Task: estimate the vdW-DF3-opt2 result for GeSb₂As₂Te₄ in P3m1.
Answer: magnetic moment 0.00 Bohr magnetons per atom

Task: estimate the DFT-PBE result for BaLaScO₄ in Cmc2₁.
Answer: magnetic moment 0.00 Bohr magnetons per atom

Q: What does r2SCAN+rVV10 give for Ca₄SeS₃ in Pm3̄m?
A: The magnetic moment is 0.00 Bohr magnetons per atom.

Q: What does DFT (r2SCAN) give for Li₄EuYbSn₂ in P4/mmm?
A: The magnetic moment is 0.00 Bohr magnetons per atom.

Task: estimate the r2SCAN+rVV10 result for FeIn₃O₅(OH)₂ in R3m.
Answer: magnetic moment 0.00 Bohr magnetons per atom

Task: estimate the DFT (r2SCAN) result for RuAsP in Pmn2₁.
Answer: magnetic moment 0.00 Bohr magnetons per atom

Task: estimate the r2SCAN+rVV10 result for TlLuTeSe in R3m.
Answer: magnetic moment 0.00 Bohr magnetons per atom

Q: What does DFT (r2SCAN) give for K₄Cu₄Fe₃S₈ in I222?
A: The magnetic moment is 0.21 Bohr magnetons per atom.